| Formula | System | Functional | Remark | Result |
|---|---|---|---|---|
| β-Si$_{3}$N$_{4}$(0001) slab terminated by 6.0 NH$_{2}$ and 6.0 NH per square nanometer of surface | surface N atom (bonded to 3 H and Si; donating an H bond to N, donating an H bond to O, donating an H bond to S; level with the adsorbate-free surface's top heavy atom) beside reacted MeSO3H (split into CH3O3S (with no bond to the surface) and H (on N)), adsorbate coverage of 0.67 per nm² | r²SCAN+rVV10 | other products may be lower | shortest N–H bond length 1.02 Å; N-H bond length (max) 1.05 Å; N–Si bond length 1.83 Å; H···N distance as donor D in D–H···N 1.80 Å; H···S distance as donor D in D–H···S 2.55 Å; H···O distance as donor D in D–H···O 1.68 Å |
| bare amorphous InGaZnO4 | N atom (bonded to 3 H, and to Zn of the surface; donating an H bond to O) of intact adsorbed NH3, coverage 0.86 per nm² | r²SCAN+rVV10 | one small patch, and a learned potential made the glass | shortest N–H bond length 1.01 Å; N-H bond length (max) 1.04 Å; N–Zn(surf) bond length 2.04 Å; H···O distance as donor D in D–H···O 1.90 Å; vertical distance above the highest heavy atom of the adsorbate-free surface 0.3 Å |
| α-cristobalite SiO2(101) with 4.9 single silanols per nm² | N atom (in C3H10N, which has no bond to the surface; bonded to 2 H and 2 C; donating 2 H bonds to O) of reacted HNEtMe (turned into C3H10N (with H from the slab, with no bond to the surface)), coverage 0.61 per nm² | r²SCAN+rVV10 | other products may be lower | shortest N–H bond length 1.02 Å; N-H bond length (max) 1.12 Å; shortest N–C bond length 1.47 Å; N-C bond length (max) 1.49 Å; d$_{min}$(H···O) as H-bond donor 1.43 Å; vertical distance above the highest heavy atom of the adsorbate-free surface 1.3 Å |
| AlN(0001) surface with 3/4 of the topmost Al atoms terminated by NH$_{2}$ and the remaining 1/4 by NH$_{3}$ | surface N atom (bonded to 2 H and Al, and to Al of the adsorbate; accepting an H bond from N, donating 2 H bonds to N; 0.1 Å above the adsorbate-free surface's top heavy atom) beside intact adsorbed AlMe2Cl, adsorbate coverage of 1.00 per nm² | r²SCAN+rVV10 | the slab has an unscreened polarization field | shortest N–H bond length 1.03 Å; N-H bond length (max) 1.05 Å; N–Al bond length 1.96 Å; substrate–adsorbate bond distance d(N–Al) 2.03 Å; H···acceptor distance of the hydrogen bond accepted from N 2.37 Å; d$_{min}$(H···N) as H-bond donor 1.87 Å |